[r2SCAN+rVV10//rev-vdW-DF2] reaction Al(N(CH3)3)* → Al* + N(CH3)3* on Rh(111) precovered with 9.9 AlCl per nm², 1.01 nm² cell (remark: the same calculation in rev-vdW-DF2 missed its lab check on clean surfaces' barriers; the surface itself rearranges; the layer rearranges into a higher form than its reference, and a lower one may exist; an adsorbed state may be short-lived; the saddle has no imaginary mode on a rigid slab; the slab's lower magnetic state isn't used): activation energy (E_a) relative to the adsorbed reactant state = 0.59 eV
[DFT (PBEsol)] Ru24W36C40 in amorphous form, melt-quenched (remark: some light atoms bonded to each other; not fully relaxed; a learned potential made the glass): minimum Ru–Ru interatomic distance = 2.51 Å, shortest Ru–W distance = 2.46 Å, shortest Ru–C distance = 1.89 Å, minimum W–W interatomic distance = 2.61 Å, shortest W–C distance = 1.98 Å, minimum C–C interatomic distance = 1.40 Å
[DFT (r2SCAN)] AlN, hafnium replacing aluminum neighboring gallium replacing aluminum, charge -1, atom: N with 3 Al at 1.79 to 1.95 Å and 1 Hf at 2.02 Å, 2.0 Å from the defect: QTAIM atomic charge of N in the ground state = -2.20 e, N Bader charge variation ΔQ with respect to the perfect lattice = 0.21 e
[RPBE//r2SCAN+rVV10] hydroxylated α-Al2O3(0001) surface bearing 5.1 terminal OH and 5.1 bridging OH per nm², reaction O-H* + ZrCl4 → O-ZrCl3* + HCl (first ligand exchange), 1.37 nm² cell (remark: not checked against measurements): reaction energy with reactants and products at infinite separation = 0.88 eV, E(adsorbed products before desorption) − E(separated reactants) = 1.12 eV, energy change on desorption of the product molecule (adsorbed → gas) = -0.24 eV
[r2SCAN on HSE06 geometries] ZrHfO4 (Pc, no. 7), strontium replacing hafnium, polar orthorhombic phase, Hf and Zr in alternate (001) planes, charge -1, spin 1/2, about C1 symmetry, nucleus: Zr with 7 O at 2.03 to 2.29 Å, 4.01 Å from the atom with the most spin (remark: this charge is never the stable one; the isotropic part is numerically unsure by about 3 MHz; the isotropic part lacks core polarization; in a test radical the isotropic part was over 25% off the all-electron value): ⁹¹Zr isotropic hyperfine coupling constant = -14.3 MHz
[RPBE//rev-vdW-DF2] reaction Al(N(CH3)2)Cl* → AlCl* + N(CH3)2* on Al/Cu-terminated θ-CuAl2(101) (remark: this method puts whole depositions too far uphill): reaction energy relative to isolated adsorbed species, without coadsorbate interactions = 0.10 eV
[transition-state theory on HSE06-D3(BJ)//r2SCAN+rVV10] α-cristobalite SiO2(101) at 4.9 NH2/nm², etch step (*O)2Si(OH)2 + H2O(g) → (*O)Si(OH)3 + *OH (H2O breaking the Si-O back bond; once the site has reacted with 1 H2O), 1.63 nm² cell (remark: r2SCAN+rVV10 missed its lab check on barriers; the surface is metastable, as it has a lower form): log₁₀ of the barrier-crossing rate (s⁻¹ per free site) from the gas phase at 25 °C and 1 Torr = -16.7, log₁₀ of the barrier-crossing rate (s⁻¹ per free site) from the gas phase at 250 °C and 1 Torr = -8.9, log₁₀ of the barrier-crossing rate (s⁻¹ per free site) from the gas phase at 600 °C and 1 Torr = -4.7, log base 10 of the per-second reaction rate constant of the adsorbed species at 25 °C = -13.2, log base 10 of the per-second reaction rate constant of the adsorbed species at 250 °C = -2.4, log base 10 of the per-second reaction rate constant of the adsorbed species at 600 °C = 3.4
[rev-vdW-DF2] AlH(dmap) adsorbed on Al-terminated NiAl(100), dmap: 1-dimethylamino-2-propoxide: adsorbate net charge from Bader charge analysis = -0.75 e, adsorption-induced work function change at a coverage of one adsorbate per 1.0 nm² = -1.76 eV, maximum harmonic vibrational wavenumber of the adsorbate = 3035 cm⁻¹
[r2SCAN+rVV10] a free-standing (-111) film of 6 cation layers cut from monoclinic (P21/c) Hf0.5Zr0.5O2, Hf and Zr in alternate planes, bare, doped with 2 Sc for Hf and 1 O vacancy per 44 Å² cell, dopants in the middle layers (remark: not checked against measurements): dopant-induced mean bond-vector change of cation layer 1 (counted from each surface and averaged over both faces) = 0.04 Å, dopant-induced mean bond-vector change of cation layer 2 (counted from each surface and averaged over both faces) = 0.06 Å, dopant-induced mean bond-vector change of cation layer 3 (counted from each surface and averaged over both faces) = 0.26 Å
[rev-vdW-DF2 on r2SCAN+rVV10 geometries] amorphous hydrogenated silicon with 10 at.% hydrogen content (simulated as H12Si108), reaction Si-Si + H2S → Si-SH + H-Si of one molecule with one Si-Si bond, at one 2.36 Å bond picked as typical, with the attacked Si bonded to 4 Si, and the leaving Si to 4 Si at angles of 88°, 102° and 111° to the bond (remark: barely checked against measurements; a learned potential made the glass; other bonds change too; some cells of the glass have a lower form; probably about 0.2 eV too low, to judge by coupled cluster on molecules): energy of the activated complex relative to the free gas and the bare glass = 2.42 eV
[HSE06 (partly with r2SCAN force constants) + T-matrix] Ge, niobium on a lattice site, neutral, 1 unpaired electron, Nb relaxed off the site, like an interstitial beside a vacancy (remark: not checked against measurements; leaves out scattering by the defect's spin or reorientation; rough, as its electronic state depends on the k-points): first (lowest) phonon-scattering resonance frequency, from phase shifts, whether sharp or broad = 1.8 THz
[TASK] an As dangling bond (backed by one As, one Ga and one In) with added SH near the interface of Al2O3 on As-terminated In0.5Ga0.5As(001), 0.9 Å into the In0.5Ga0.5As from interface 1, the upper As-terminated (001) face of In0.5Ga0.5As against Al2O3 (remark: one site in one model; a metastable level in HSE06; a lower structure may be missing; the passivant doesn't stay bonded at the defect; the defect moves or rebonds away from this site; the same calculation in HSE06 missed its lab check): defect transition level (-1/-2) above E_V of In0.5Ga0.5As = 0.52 eV
[PBEsol on HSE06 geometries] o-HfO2 (Pca21, no. 29), tantalum replacing hafnium neighboring lanthanum replacing hafnium, charge -3, spin 1/2, about C1 symmetry, nucleus: Hf with 7 O at 2.05 to 2.20 Å, 3.44 Å from the atom with the most spin (remark: the electron may be partly the host's own): Voronoi spin population of the atom = 0.010 electrons
[DFT (r2SCAN)] amorphous ternary oxide containing indium and gallium in a mole ratio of 1 to 5, Ga atom (bonded to 4 O; 3.28 Å from the defect) at interstitial H (charge +1; as a hydroxyl; nearest metals Ga at 2.2 Å, Ga at 2.5 Å, In at 2.6 Å, Ga at 2.8 Å and Ga at 3.0 Å) (remark: such values missed their lab check; a learned potential made the glass): NQCC C_Q for Ga-71 = -19.3 MHz, η (EFG) = 0.62
[HSE06-D3(BJ)//r2SCAN+rVV10] Si0.5Ge0.5(100)-(2×1), with one Cl on each dimer atom, etch step (*Si)GeCl3 + *Ge-Cl → *Si + *Ge + GeCl4(g) (GeCl4 leaving, with a neighbour's Cl; once the site has reacted with 2 Cl2), at the Ge that starts bonded to Cl at 2.18, Cl at 2.18, Cl at 2.19, Cl at 2.78 and Si at 2.53 Å, whose 2.53 Å bond breaks, 1.22 nm² cell (remark: includes the strain of a crowded layer; its k-points omit Γ, so the gap may be too wide; one random arrangement of the alloy): calculated energy gap E_g of the thin slab with its surface states prior to the reaction = 1.97 eV, energy of the highest occupied state of the initial slab, referenced to vacuum = -6.84 eV, slab LUMO energy vs. vacuum before the reaction step = -4.87 eV
[PW6B95-D3(BJ)//ωB97X-D3(BJ)] gas-phase oxidative addition Rh(EtCp)(CO) + CH3CH2I → Rh(C2H5)(EtCp)I(CO) (remark: the same calculation in ωB97M-V missed its lab check on transition metals' reaction enthalpies): ΔH_rxn at 298 K = -194.1 kJ/mol
[ωB97X-D3(BJ)] gaseous P(NHMe)3⁺, doublet, cation of: tris(methylamino)phosphine: centre-to-ligand P–N distance = 1.637 Å, minimum bond angle θ(N–P–N) = 108 deg, maximum N-P-N angle = 110 deg
[TASK on r2SCAN geometries] crystalline InGaZnO4 (R3m) containing 4.9×10²⁰ cm⁻³ of substitutional W on 4% of the Zn positions, crystal with Ga and Zn in separate layers, periodic array of neutral dopants, at the undoped r2SCAN lattice, site symmetry 3m, no spin-orbit coupling (remark: not checked against measurements): total magnetization per dopant atom = 2.03 Bohr magnetons, μ(W) = 1.64 Bohr magnetons, magnetic moment on the neighbours of W = 0.02 Bohr magnetons
[LAK on r2SCAN geometries] amorphous In-Zn oxide (In:Zn = 1:1), Zn atom (bonded to 4 O; 3.38 Å from the defect) at an O vacancy holding one H (charge +1; as H on metal; the missing O was bonded to 3 In; nearest metals In at 1.9 Å, In at 2.3 Å, In at 2.6 Å, Zn at 3.3 Å and Zn at 3.3 Å) (remark: such values missed their lab check; a learned potential made the glass; includes a lasting rearrangement of the glass): ⁶⁷Zn quadrupolar coupling constant C_Q = 22.5 MHz
[r2SCAN+rVV10 on rescaled rev-vdW-DF2 geometries] H in place of one Ir atom in the top plane of the stepped Ir(211) surface, H sits at the side of the vacancy, whose formation is included (remark: the same calculation in rev-vdW-DF2 missed its lab check on pure metals): substitution energy E_sub, H on Ir site, μ_H = ½ μ(H2, gas), μ_Ir = μ(bulk Ir) = -0.38 eV, ΔE_seg (this site minus the equivalent site at 4.6 Å depth) = -2.32 eV
[TASK on r2SCAN geometries] GaSb (F-43m) with Sn on 1.56% of the Ga sites (2.7×10²⁰ cm⁻³), periodic array of neutral dopants, at the undoped r2SCAN+rVV10 lattice, no spin-orbit coupling (remark: not checked against measurements; the sampled k-points may miss some valleys): height of the Fermi level above the conduction band bottom in the undoped crystal with the same free-electron density and a uniform neutralising background = 0.427 eV
[PBEsol on HSE06 geometries] 3C-SiC (F-43m), N on C's site next to a vacancy of Si, 3C polytype, charge -1, spin 1, about C3v symmetry, nucleus: C with 4 Si at 1.88 to 1.91 Å, 2.97 Å from the atom with the most spin, mean of 6 alike: isotropic ¹³C hyperfine coupling constant = 6.16 MHz, axial component b of the carbon-13 hyperfine tensor (A∥ = a + 2b) = 1.83 MHz, Voronoi spin population of the atom = 0.034 electrons
[PBE0-D4//rev-vdW-DF2] solid Tm(C17H29)2(BH4) (C17H29 has SMILES CC(C)(C)c1cc(C(C)(C)C)[c-](C(C)(C)C)c1), molecular crystal, space group C2/c, 2 formula units per primitive cell (remark: the same calculation in rev-vdW-DF2 missed its lab check on differences between like compounds): static sublimation energy without vibrational contributions = 127.7 kJ/mol, latent heat of sublimation at 298 K, estimated by subtracting 2RT from the static energy = 122.7 kJ/mol, D4 vdW part of the vibrationless sublimation energy = 160.3 kJ/mol
[RPBE] a single Ag adatom on Co(0001) under 1.5% of biaxial compression (remark: the same calculation in r2SCAN+rVV10 missed its lab check on metal adatoms): atomic adsorption energy with respect to the isolated atom (negative means binding) = -1.944 eV
[r2SCAN+rVV10 on rev-vdW-DF2 geometries] bare SnO2(110) in the rutile structure, ordered monolayer of the amine C18H39N (R-NH2 → RNH2*, R = octadecyl), 3.11 molecules per nm², 2 per cell (remark: this kind of calculation missed its lab check; sensitive to the slab's thickness; such changes were mostly too negative): coating-induced work function change Δφ from the vacuum level shift under flat-band conditions = -2.48 eV
[DFT (r2SCAN)] amorphous In-Ga oxide (In:Ga = 3:1), O atom (bonded to 3 In and 1 Ga; 2.90 Å from the defect) (the higher in shift of 2 such) at an O vacancy (charge 0; the missing O was bonded to 3 In and 1 Ga; nearest metals Ga at 1.6 Å, In at 2.0 Å, In at 2.3 Å, In at 2.7 Å and Ga at 3.4 Å) (remark: not checked against measurements; a learned potential made the glass; it may ionize in a larger cell; with the core hole its sign may differ): initial-state ΔBE(O 1s) vs. the O mean in the defect-free film = -0.09 eV, O 1s BE shift (initial state only, same atom, defective minus pristine) = 0.05 eV
[hybrid DFT (HSE06)] InGaZnO4 (P2/m), N on O's site next to Zn on Ga's site, with its cations ordered, on the O site with 2 Ga + 2 Zn neighbours at a mean 1.99 Å, net spin 2 μB at charge +2 and 1 μB at charge +1, in a metastable form at charge +1 (remark: one charge is never the lowest (negative U); such barriers missed their lab check, and real ones can be far lower): E_b,n (classical, CC diagram, q = +2 before capture) = 0.02 eV, Marcus barrier height for electron trapping at the defect with charge +2 = 0.01 eV, classical hole-capture energy barrier from the crossing of the configuration-coordinate curves, initial charge +1 = 0.08 eV, activation barrier for capture of a hole at charge +1, Marcus model = 0.04 eV
[PBEsol ΔSCF on r2SCAN geometries] monoclinic Ga2O3, hafnium replacing gallium neighboring calcium replacing gallium, charge 0, on the Ga site with 6 O at 1.94 to 2.07 Å, atom: O with 2 Ga at 1.86 to 2.02 Å, 1 Hf at 2.09 Å and 1 Ca at 2.35 Å, 2.1 Å from the defect (remark: such values missed their lab check): O 1s BE shift referenced to the same crystallographic site in the pristine host = -0.09 eV, O 1s core-level shift with respect to the site-averaged pristine bulk value = 0.02 eV
[DFT (r2SCAN)] interstitial O near the interface of SiO2 on Si0.5Ge0.5(001) strained to Si, 7.0 Å into the Si0.5Ge0.5 from interface 2, bonded to 2 Si at charge 0 (remark: one site in one model; shallow levels aren't counted): stable charge from the valence band maximum to the conduction band minimum of Si0.5Ge0.5 = 0.00 e
[r2SCAN+rVV10] substrate-free ZrO2 film 6 cation layers thick, cut parallel to the (101) plane of the tetragonal P42/nmc crystal, indexed on a 3.6 × 3.6 × 5.2 Å cell, with 2 H2O taken up on each face, doped with 1 Al for Zr and 1 interstitial H per 45 Å² cell, dopants in the outermost cation layer (remark: not checked against measurements): average bond-vector distortion on doping, cation layer 1 counted from the dopant side = 0.43 Å, average bond-vector distortion on doping, cation layer 2 counted from the dopant side = 0.09 Å, average bond-vector distortion on doping, cation layer 3 counted from the dopant side = 0.02 Å, average bond-vector distortion on doping, cation layer 4 counted from the dopant side = 0.01 Å, average bond-vector distortion on doping, cation layer 5 counted from the dopant side = 0.01 Å, average bond-vector distortion on doping, cation layer 6 counted from the dopant side = 0.01 Å
[PBEsol ΔSCF on r2SCAN+rVV10 geometries] bare β-Si3N4 (0001) surface, F atom (bonded to Si; the lower in binding energy of 2 such) of intact adsorbed SiF4, coverage 0.67 per nm² (remark: not checked against measurements; the surface is metastable, as it has a lower form; partly dissociated, with a bond stretched by over 18%; at best metastable, as a reacted form is lower): chemical shift ΔE_b of the fluorine 1s binding energy relative to fluorine bonded to silicon in SiF4 vapour = -1.61 eV
[DFT (r2SCAN)] polar-face SiO2/4H-SiC structure with one C atom near the interface replaced by B, 1.3 Å into the 4H-SiC from interface 1, the Si face, (0001), of 4H-SiC against SiO2, at a site bonded to 4 Si, Fermi level at the VBM of 4H-SiC, against α-rhombohedral B and graphite (remark: one site in one model; includes a wider rearrangement of the stack; not checked against measurements): ΔE_f, charge state +1 = 3.79 eV